Calculated properties

MACE-MPA-0 (machine-learned potential) gives the Fe-Co-Pt compound Fe2CoPt (Cmmm) a lowest ω_opt(Γ) (< 0 if imaginary) of 88.27 cm^-1.
MACE-MPA-0 (machine-learned potential) gives NaLaPb2O6 (P4/mmm) a lowest ω_opt(Γ) (< 0 if imaginary) of -123.8 cm^-1.